We ran DFT (r2SCAN) on an O atom (bonded to 1 In and 3 Zn at 1.98 to 2.18 Å) in indium zinc oxide (amorphous, 1 In per 2 Zn) (defect-free, quenched sample 3) (remark: such values missed their lab check; a learned potential made the glass) and found that its NQCC C_Q for ¹⁷O is -2.16 MHz and its EFG asymmetry parameter η is 0.59.
When Re in solid solution in hafnium monocarbide (space group Fm3̄m) (rich limits set by the pure elements or spontaneous vacancies, ignoring other compounds) is calculated with DFT (r2SCAN) (remark: not checked against measurements), the equilibrium activation energy for diffusion by the interstitial mechanism, relative to its most stable site (Hf-rich limit) is 8.07 eV and the equilibrium activation energy for diffusion by the interstitial mechanism, relative to its most stable site (C-rich limit) is 9.52 eV.
When Y on Al's site next to Y on Al's site in wurtzite AlN (space group P63mc) (charge -1, spin 1/2, about Cs symmetry, nucleus: Al with 4 N at 1.86 to 1.94 Å, 3.08 Å from the atom with the most spin) is calculated with r²SCAN on HSE06 geometries, the ∫(ρ↑ − ρ↓) dV over the atom's Voronoi cell is 0.140 electrons.
We ran RPBE//rev-vdW-DF2 on the ALD surface step MoO₂Br₂* + Si* → MoO₂Br* + SiBr* on Mo(321) with 5.4 nm⁻² of preadsorbed Si (1.11 nm² cell) (remark: it may split as it lands) and found that its activation barrier with respect to the separately adsorbed reactants is 0.61 eV.